Simulation summary

According to PBEsol, a (100)-oriented surface of B11 TiAg (10.1 Å thick) has a WF of 3.72 eV.
According to PBEsol, a (11-20)-oriented surface of trigonal FeNiCu (No. 156) (3.7 Å thick) has a net spin moment of 1.17 Bohr magnetons per atom.
At the PBE level, the (11-20) surface of BaMg2P2 (P-3m1) (11.0 Å film) shows an average nearest-neighbour interatomic distance of 2.703 Å, a film thickness (nucleus to nucleus) of 8.887 Å and a minimum atomic pair distance r_min of 2.530 Å.
At the PBE level, a (001)-oriented surface of cubic Te (No. 221) (6.4 Å thick) shows an electronic DOS in a window of about ±0.2 eV centered on the Fermi energy of 0.785 states/eV per atom.
According to HSE06@PBE, monoclinic Sb4Se3Te3 (No. 6) (remark: doubtful: the step to a band edge, which was taken from another method's bands, may not hold here) has a computed minimum direct energy gap of 0.242 eV.
According to PBE, a freestanding sheet of hexagonal BN (No. 187) (1-layer) has an electron affinity (EA) of 1.16 eV. In experiments on BN (cubic, F-43m), the electron affinity is -0.3 eV.
At the LAK level, a neutral O vacancy in reidite (ZrSiO4) (No. 88) (24-atom supercell, elemental reference states) (remark: doubtful: it includes the strain energy of another functional's geometry) shows an energy of formation of 6.26 eV.
According to r2SCAN, the (001) surface of CoCu (P2/m) (6.1 Å film) has a WF of 4.82 eV.
At the PBE+D3 level, In substituting for Si (site 2 of 2) in monoclinic SnGe2Si3N8 (No. 5) (1 out of 6) shows a net spin magnetisation per cell of 1 Bohr magnetons and a max. atomic spin moment ms of 0.526 Bohr magnetons.
According to r2SCAN+rVV10, P substituting for Te in CrSiTe3 (R-3) (1 in 18) (remark: doubtful: it includes the strain energy of another functional's geometry) has a substitutional energy of 1.05 eV.
According to PBE, a neutral Zr vacancy in trigonal HfZr2Se6 (No. 164) (cell size N_atoms = 36) (remark: doubtful: the moment doesn't fit the electron count, so bands are partly filled on this k-mesh) has a net spin magnetisation per cell of 1.75 Bohr magnetons and a max. atomic spin moment ms of 0.326 Bohr magnetons.
At the PBEsol+D3(BJ) level, the (11-20) surface of α-LiAlO2 (R-3m) (7.1 Å film) (remark: doubtful: it includes the strain energy of another functional's geometry) shows a surface formation energy of 2.94 J/m2.
At the PBE level, Ba substituting for La in LaPd2Ge2 (I4/mmm) (1 in 5) shows an electronic DOS in a window of about ±0.4 eV centered on the Fermi energy of 0.621 states/eV per atom.
At the r2SCAN level, Cu substituting for Zn (site 2 of 2) in rhombohedral Mg2Zn3O5 (No. 166) (1 out of 12) shows a net spin magnetisation per cell of 1 Bohr magnetons and a max. atomic spin moment ms of 0.630 Bohr magnetons.
At the PBE+D3(BJ) level, Cl substituting for S (next to 3 W) in hexagonal NbWS4 (No. 187) (25% Cl-doped, under +3% (0001) epitaxial strain) shows an electronic DOS in a window of about ±0.4 eV centered on the Fermi energy of 0.727 states/eV per atom.
At the r2SCAN+D3(BJ) level, a neutral interstitial Li atom in hexagonal Ga2TeSe (No. 187) (32-atom supercell, elemental reference states) (remark: doubtful) shows an energy of formation of -0.57 eV.
At the PBE level, a (10-10)-oriented surface of trigonal In6PSb5 (No. 164) (7.3 Å thick) shows a computed band gap of 0.00 eV.
At the LDA level, a freestanding sheet of monoclinic Bi2Br3I3 (No. 8) (1-layer) shows a computed minimum direct energy gap of 2.581 eV.
According to PBEsol, the (100) surface of β-tin-type InSb (I-4m2) (11.6 Å film) has an average nearest-neighbour interatomic distance of 3.021 Å, a film thickness (nucleus to nucleus) of 9.522 Å and a minimum atomic pair distance r_min of 3.019 Å.
According to PBE, a neutral Pt-on-Cu antisite defect in tetragonal PtCuAl4 (No. 123) (cell size N_atoms = 24) has an electronic DOS in a window of about ±0.4 eV centered on the Fermi energy of 0.361 states/eV per atom.
At the PBE+D3(BJ) level, a sheet of rhombohedral Sb2Te3 (R-3m) (2 layers) shows an electron effective mass of 0.09 m_0.
According to PBEsol, orthorhombic GaAl5As6 (No. 25) has an atomic volume of 22.8 Å³ per atom.
At the PBE+D3(BJ) level, a freestanding sheet of CdI2-type TiTe2 (2-layer) shows an energy of cleavage of 0.67 J/m2.
At the SevenNet-l3i5 (machine-learned potential) level, a (100)-oriented surface of orthorhombic VSnO4 (No. 65) (6.5 Å thick) shows a surface formation energy of 0.79 J/m2.
According to r2SCAN, a neutral Zr-on-W antisite defect in trigonal ZrWSi (No. 157) (cell size N_atoms = 27) has an electronic DOS in a window of about ±0.4 eV centered on the Fermi energy of 0.726 states/eV per atom.
At the PBEsol level, orthorhombic Mg3SSeTe (No. 44) shows an E_form of -1.12 eV atom⁻¹.
According to revTPSS, rhombohedral Pt3PdSb8 (No. 148) (remark: doubtful: it includes the strain energy of another functional's geometry) has an E_form of -0.43 eV atom⁻¹.
According to PBE+D3(BJ), monoclinic Sb2Ga2Se4TeS (No. 6) (remark: doubtful: the cell and its end members may not have kept one structure) has a mixing enthalpy with respect to Pm SbGaSe2Te and Pm SbGaSe2S of 3.655 meV per atom.
At the HSE06 level, a (11-20)-oriented surface of trigonal InGaSb2 (No. 156) (4.5 Å thick) shows a valence band maximum below the vacuum level of 5.45 eV.
According to r2SCAN+rVV10, monoclinic MgPt2Al (No. 4) has an electronic DOS in a window of about ±0.2 eV centered on the Fermi energy of 0.387 states/eV per atom.
At the PBE level, wurtzite SiGe shows a computed band gap of 0.43 eV. When Si0.5Ge0.5 (alloy, amorphous) is measured, the optical gap is 1.45 eV (film, hydrogenated a-Si,Ge:H, about 50 at.% Ge, glow discharge, Tauc plot).
According to rev-vdW-DF2, Sn substituting for In (site 2 of 3) in orthorhombic In3GaSbBi3 (No. 25) (16.7% Sn doping) has an electronic DOS in a window of about ±0.4 eV centered on the Fermi energy of 0.348 states/eV per atom.